Formula  Case  Method  Remark  Harmonic free energy of adsorption at 10 Pa (200 °C) [eV]  Harmonic free energy of adsorption at 10 Pa (300 °C) [eV]  Harmonic free energy of adsorption at 10 Pa (400 °C) [eV]
SiCl2I2 adsorbed on Si-terminated C54-TiSi2(111)  -  rev-vdW-DF2  this method missed its lab check on binding energies  0.72  0.99  1.24
atomic chlorine adsorbed on Si-terminated CoSi2(111)  -  rev-vdW-DF2  this method missed its lab check on binding energies  -2.22  -2.01  -1.81
Hacac adsorbed on Ni/Si-terminated NiSi(111)  Hacac: acetylacetone (enol)  r2SCAN+rVV10//rev-vdW-DF2  the same calculation in rev-vdW-DF2 missed its lab check on binding energies  -0.60  -0.28  0.04
CH3CCH adsorbed on Si-terminated NiSi2(111)  -  r2SCAN+rVV10//rev-vdW-DF2  the same calculation in rev-vdW-DF2 missed its lab check on binding energies  -0.66  -0.38  -0.11